Simulation summary

formula & symmetry & case & theory & surface formation energy [J m⁻²] \\
\hline
LaPt3 & Pm-3m & (221) surface & r2SCAN+rVV10 & 1.35 \\
BaRuGe$_3$ & I4mm, tetragonal & (103) surface & r²SCAN & 0.90 \\
LaAl2Ge2 & P-3m1 & (0001) surface & PBE & 0.77 \\
LaAuSi & P63/mmc & (0001) surface & PBE & 1.16 \\
Cs$_2$Ni$_3$RhAs$_4$ & P$\bar{4}$m2, tetragonal & (001) surface, another cut, no spin & PBE & 0.43 \\
Yb$_4$AuGa$_3$ & Im$\bar{3}$m, cubic & (211) surface & r2SCAN+rVV10 & 1.23 \\
pyrite FeS2 & Pa-3 & (110) surface, no spin & r2SCAN+rVV10 & 1.91 \\
SrNi$_2$B$_2$ & I4/mmm, tetragonal & (001) surface, no spin & r²SCAN & 1.20 \\
Ac$_3$Mg$_3$Ni$_2$Ag & P$\bar{6}$2m, hexagonal & (11$\bar{2}$1) surface, no spin & r²SCAN & 0.83 \\
bismuth telluroiodide (BiTeI) & P3m1, trigonal & (11$\bar{2}$0) surface & r2SCAN+rVV10 & 0.47 \\
Sr$_3$Ir$_4$Sn$_4$ & I$\bar{4}$3m, cubic & (411) surface & r2SCAN+rVV10 & 1.34 \\
Ti2Rh & I4/mmm & (112) surface & r2SCAN+rVV10 & 2.73 \\
AlB2-type ThNi$_2$ & - & (0001) surface, no spin & PBE & 1.52 \\
lanthanum sulfide iodide (LaSI) & P4/nmm, tetragonal & (102) surface & r2SCAN+D4 & 0.45 \\
LaRh$_3$B$_2$ & C2/m, monoclinic & (10$\bar{1}$) surface & r²SCAN & 1.43 \\
LiMoN$_2$ & R3m, rhombohedral & (10$\bar{1}$7) surface & r2SCAN+rVV10 & 1.41 \\
cubic perovskite RbPaO$_3$ & - & (210) surface & r2SCAN+rVV10 & 1.31 \\
BaCa2Au3 & Cmcm & (010) surface & PBE & 0.25 \\
CuMo$_6$S$_8$ & P1, triclinic & (001) surface & r²SCAN & 0.47 \\
AlB2-type zirconium diboride & P6/mmm, hexagonal & (20$\bar{2}$1) surface & r2SCAN+rVV10 & 3.81 \\
Pt3Si & I4/mcm & (101) surface & r²SCAN & 1.37 \\
PdAg$_{10}$Sb & C2/m, monoclinic & (001) surface & PBEsol & 0.46 \\
PdAl$_{12}$ & Cmmm, orthorhombic & (171) surface & r²SCAN & 0.95 \\
V$_3$AlH & Pm$\bar{3}$m, cubic & (110) surface & r2SCAN+rVV10 & 2.96 \\
BaBeSi & P63/mmc & (10-11) surface & r2SCAN+rVV10 & 0.92 \\
TiNiBi & F$\bar{4}$3m, cubic & (111) surface & r2SCAN+rVV10 & 1.08 \\
rock-salt thorium mononitride & Fm$\bar{3}$m, cubic & (210) surface & r2SCAN+rVV10 & 1.87 \\
RaNi$_2$As$_2$ & I4/mmm, tetragonal & (102) surface, no spin & r²SCAN & 0.64 \\
CaScAg$_2$ & Fm$\bar{3}$m, cubic & (111) surface & PBE & 0.81 \\
CaThCu$_2$Si$_2$ & P$\bar{3}$m1, trigonal & (0001) surface & r²SCAN & 1.19 \\
AlSi$_5$As$_8$ & P$\bar{4}$2m, tetragonal & (001) surface & r²SCAN & 0.54 \\
EuGeF & R-3m & (0001) surface & r²SCAN & 0.48 \\